DFT (LDA) gives anatase TiO2 ((112) film at -1% biaxial strain, space group C2/c, the ideal anatase cell's axes a ≤ b, single domain at 0 K and fixed strain) (remark: the same calculation in r2SCAN+rVV10 missed its lab check) an average static permittivity ⟨εs⟩ of 43.4, a static εr perpendicular to the film surface of 49.3, a static dielectric constant along a of 51.6, a static permittivity in the b direction of 51.6 and a static dielectric tensor component εcc of 26.9.
r2SCAN+rVV10 gives atomic H adsorbed on AlN(0001), with three F for every four top Al atoms (adsorbate density 1.00 nm^-2) (remark: the slab has an unscreened polarization field; a bond of the surface opens) a shortest H_ads–N_surf bond distance of 1.03 angstrom.
DD-r2SCAN predicts that W on In's site next to a vacancy of Ga in InGaZnO4 (space group P2/m) (with its cations ordered, in its lowest form at each charge) (remark: not checked against measurements) has a charge-state transition level (2+/+) referenced to the VBM of 1.31 eV, a pressure coefficient of the (+2/+1) charge transition level with respect to the valence band edge of -17 meV/GPa and a shift per unit pressure of the (+2/+1) trap depth measured from the conduction band edge, EC − ET of 40 meV/GPa.
DFT-r2SCAN gives a Zn atom (neighbours O at 1.91, 1.95, 1.97 and 2.06 Å; H at 1.76 Å; nearest metal Ga at 3.08 Å; 1.76 Å from the defect) at interstitial H (charge 0; as H on metal; nearest metals Zn at 1.7 Å, Zn at 1.8 Å, Ga at 3.1 Å, Ga at 3.2 Å and Zn at 3.7 Å) in amorphous oxide with a metal composition of In:Ga:Zn = 1:1:4 (remark: a learned potential made the glass; the structure isn't a minimum in HSE06; the isotropic part lacks core polarization; this form is never the stable one in HSE06) an isotropic ⁶⁷Zn hyperfine coupling constant of -61.4 MHz, a ⁶⁷Zn hyperfine principal value (smallest in magnitude) of -50.3 MHz, a ⁶⁷Zn hyperfine tensor eigenvalue of second-largest magnitude of -52.2 MHz and a largest-magnitude ⁶⁷Zn A-tensor principal component of -81.8 MHz.
r2SCAN+SOC predicts that HfNiSi (space group Pnma) (r2SCAN structure, axes b < a < c) has a ballistic-limit conductance per cross-sectional area, current crossing the (001) plane of 0.0600 ×10¹⁵ S/m², a ballistic-limit conductance per cross-sectional area, current crossing the (100) plane of 0.0532 ×10¹⁵ S/m², a ballistic-limit conductance per cross-sectional area, current crossing the (010) plane of 0.0712 ×10¹⁵ S/m², a ballistic-limit conductance per cross-sectional area, current crossing the (110) plane of 0.0692 ×10¹⁵ S/m², a ballistic-limit conductance per cross-sectional area, current crossing the (101) plane of 0.0603 ×10¹⁵ S/m² and a ballistic-limit conductance per cross-sectional area, current crossing the (011) plane of 0.0695 ×10¹⁵ S/m².
r2SCAN+rVV10 gives a free-standing (100) slab of tetragonal (P42/nmc) HfO2 with 4 cation layers (indexed with a = 3.6 Å, b = 3.6 Å, c = 5.2 Å, no adsorbates) (remark: not checked against measurements) a polymorph energy of the bulk from which the slab was cut, measured from the monoclinic (P21/c) bulk of 127.8 meV per cation.
DFT-r2SCAN predicts that a dangling bond of Si3≡Si• type near the Si(001)/HfO2 interface (0.6 Å into the Si from interface 1, the upper (001) face of Si against HfO2, total charge 0, reaction: among the atoms of Si• + HF, a step that breaks Si-Si, Hf-F and O-H and forms Si-F, Si-H and O-Hf) (remark: one path at one site in one model; an end point may not be fully relaxed; not checked against measurements) has an IS energy referenced to the separated reactants, neutral dangling bond and gas-phase HF of -0.96 eV and a total-energy change from separated reactants to separated products of 0.54 eV.
RPBE//rev-vdW-DF2 predicts that loss of one N atom from adsorbed CH3N to the surface, forming CH3* and N*, on Al-terminated RuAl(100) has an activation barrier relative to the adsorbed reactant of 1.74 eV.